Computed values

formula	symmetry	method	remark	computed band gap [eV]
Pm$_2$PrRb$_3$S$_6$	C2/m	HSE06 hybrid DFT	4f levels left out	3.13
C$_6$H$_{10}$N$_4$O$_8$S$_2$Zn	P$\bar{1}$	GW (G0W0@r²SCAN)	-	7.88
CeCu₄Al₈	I4/mmm	r2SCAN meta-GGA	-	0.00
AsBa$_2$F$_7$	C2/c	r2SCAN meta-GGA	-	5.99
Ag$_5$Cl$_{12}$Hg	P$\bar{1}$	HSE06 hybrid DFT	-	1.45
Ag$_2$Cs$_4$PSb	Amm2	HSE06 hybrid DFT	-	1.67
CrNi$_2$Si$_3$	Pmc2$_1$	r2SCAN meta-GGA	-	0.00
Tl2Tm2PaS6	C2/m	HSE06 hybrid DFT	4f levels left out	2.00
Cs$_4$Cu$_3$F$_{10}$	C2	HSE06 hybrid DFT	-	4.45
Cu$_2$HfSe$_2$Te	C2/m	HSE06 hybrid DFT	-	0.75
CdSb$_2$	I4$_1$22	HSE06 hybrid DFT	-	0.41
CoI$_6$Ti	C2/m	HSE06 hybrid DFT	-	1.63
Cl$_6$PuSrTl	P$\bar{3}$1c	r²SCAN+rVV10	-	1.12
CeSb$_3$V	Pbcm	HSE06 hybrid DFT	-	0.00
C$_2$CaO$_6$Sr	C2/c	r2SCAN meta-GGA	-	5.43
PdPtS$_2$	Pmmm	HSE06 hybrid DFT	-	0.99
K$_2$P$_3$Rb$_2$	Cmcm	HSE06 hybrid DFT	-	0.71
BrEuO$_3$Se	Pnma	HSE06 hybrid DFT	-	2.26
As$_4$Ba$_5$Sr	Immm	r²SCAN+rVV10	-	0.00
C$_7$H$_6$Cl$_4$N$_2$O$_2$	Cc	HSE06 hybrid DFT	-	3.79
Br$_2$I$_2$MgNa$_2$	Cmmm	HSE06 hybrid DFT	-	4.77
Ag$_6$S$_8$TaV	P$\bar{4}$m2	HSE06 hybrid DFT	-	1.87
F$_5$Fr$_3$Pd	P4/mbm	HSE06 hybrid DFT	-	4.68
Ce₂AsBr₂	P3̄m1	HSE06 hybrid DFT	-	0.00